Formula  Case  Theory  Remark  Result
slab model of the orthorhombic Pca21 Hf0.5Zr0.5O2 (100) surface (free-standing, 6 cation layers)  polar axis c, Hf and Zr in alternate planes, 1×2 cell, bare, doped with 2 Y for Hf and 1 O vacancy per 51 Å² cell, dopants in the second cation layer at the face with the lower vacuum level before doping  r2SCAN+rVV10  not checked against measurements; the doped film is only metastable  solution energy relative to bixbyite Y2O3 and monoclinic HfO2 0.553 eV per Y; dopant-induced change in the vacuum energy difference across the slab (surface with higher E_vac before doping minus the opposite surface) 0.39 eV
a free-standing (-111) film of 6 cation layers cut from monoclinic (P21/c) HfO2  bare, doped with 1 Y for Hf and 1 interstitial H per 44 Å² cell, dopants in the outermost cation layer  r2SCAN on r2SCAN+rVV10 geometries  not checked against measurements  solution energy (taking up bixbyite Y2O3 and H2O and giving off monoclinic HfO2) -1.725 eV per Y; change in vacuum-level offset upon doping (face nearer the dopants minus far face) -0.99 eV